MACE-MPA-0 (machine-learned potential) predicts that BaLaNi2As2 [P-3m1, #164] has an average volume per atom of 22.4 A^3/atom.
r²SCAN predicts that Nb3GaC [Cmcm, #63] has an average volume per atom of 14.9 A^3/atom.